Calculations on a C atom (bonded to 3 H and N; one of 3 alike) of intact adsorbed NMe3 on bare α-Al2O3(0001) (coverage 0.73 per nm²) with PBEsol ΔSCF on r²SCAN+rVV10 geometries (remark: not checked against measurements) yield a core-level C 1s binding-energy shift (relative to C bonded to 3 H and N in gaseous NMe3) of 0.10 eV.
Calculations on the reaction Si(OH)(OtBu)3 → Si(OH)(OtBu)2* + OtBu* (Si(OH)(OtBu)3 = tris(tert-butoxy)(hydroxy)silane) on bare W(110) (1.13 nm² cell, gas at 10 Pa) with transition-state theory on optB88-vdW//r²SCAN+rVV10 (remark: r2SCAN+rVV10 missed its lab check on sticking probabilities; crowded by its periodic images; the adsorbed molecule has a nearly broken bond; with estimated vibrations) yield a log10 of the net rate per site in s⁻¹, ignoring competing reactions (150 °C) of 4.2, a log10 of the net rate per site in s⁻¹, ignoring competing reactions (250 °C) of 4.2, a log10 of the net rate per site in s⁻¹, ignoring competing reactions (350 °C) of 4.1 and a log10 of the net rate per site in s⁻¹, ignoring competing reactions (450 °C) of 3.6.
With HSE06-D3//r²SCAN+rVV10, we obtain for the O3 adsorption complex on an amorphous SiO2 surface carrying Si-CH3 groups (4.1 groups/nm²) (0.69 intact molecules per nm²) (remark: not checked against measurements; one small patch, and a learned potential made the glass; at best metastable, as a reacted form is lower in r2SCAN+rVV10) an adsorption energy (negative if bound) of -0.25 eV.
With HSE06-D3(BJ)//r²SCAN+rVV10, we obtain for the etch step (*Ge)2(*GeH)GeH + HF(g) → (*Ge)2(*GeH)GeF + H2(g) (HF replacing H) on (2×1) Ge(100) with one hydrogen atom chemisorbed on each atom of the surface dimers (A_cell = 1.28 nm²) (remark: its k-points omit Γ, so the gap may be too wide) a computed gap of the thin slab with its surface states (before the step) of 1.74 eV, a highest occupied level of the slab (before the step, relative to vacuum) of -5.12 eV, a lowest unoccupied level of the slab (before the step, relative to vacuum) of -3.38 eV, a computed gap of the thin slab with its surface states (at the transition state) of 1.75 eV, a computed gap of the thin slab with its surface states (after the step, with any gaseous product gone) of 1.75 eV and a highest occupied level of the slab (after the step, with any gaseous product gone, relative to vacuum) of -5.41 eV.
With PBE0-D4//rev-vdW-DF2, we obtain for solid C8H24GeN4O4 (SMILES CN(C)[O][Ge]([O]N(C)C)([O]N(C)C)[O]N(C)C) (2 formula units per primitive cell of the P-1 molecular crystal) (remark: the same calculation in rev-vdW-DF2 missed its lab check on differences between like compounds) a static sublimation energy (no vibrations) of 92.8 kJ/mol, a sublimation enthalpy at 298 K (estimated as the static energy minus 2RT) of 87.9 kJ/mol and a D4 dispersion part of the static sublimation energy of 99.8 kJ/mol.
Calculations on an N atom (in C6H18N3Sn; bonded to 2 C and Sn, and to Zn of the surface; one of 2 alike) of the adsorbed product of the step O-H* + Sn(NMe2)4 → O-Sn(NMe2)3* + HNMe2 on hydroxylated (0001) slab of wurtzite ZnO (bridging OH: 5.6 nm⁻²) (surface coverage 0.92 nm⁻²) with PBEsol ΔSCF on r²SCAN+rVV10 geometries (remark: its lab check passed, but had no case like this; the slab has an unscreened polarization field; the slab's own field lowers the top's lines by roughly 0.2 eV against the substrate's; the product may have lower forms) yield a core-level N 1s binding energy (from the vacuum level of the adsorbate-free surface, calibrated to one measured line) of 401.32 eV.
Calculations on an O atom (bonded to 2 In and 2 Zn at 2.00 to 2.35 Å) in low-density a-InGaZnO4 model with ρ = 5.24 g·cm⁻³ (quenched sample no. 7, free of defects) with r²SCAN with semicore states (remark: such values missed their lab check; a learned potential made the glass; the sign means little, as η is near 1) yield a quadrupole coupling C_Q of ¹⁷O of -1.70 MHz.
With ωB97M-V/SMD//B3LYP-D4 with no outer waters and a literature proton hydration energy, we obtain for the aqueous deprotonation with ligand loss [Sn(H2PO4)(H2O)4]⁺ → [Sn(HPO4)(H2O)3] + H2O + H⁺ (ligand, in any protonation state: phosphate) (remark: this method missed its lab check; the method's mean absolute error on like measurements is 4.1 log units) a pKa at 25 °C of -1.7 and a standard Gibbs energy of reaction at 25 °C of -9.8 kJ/mol.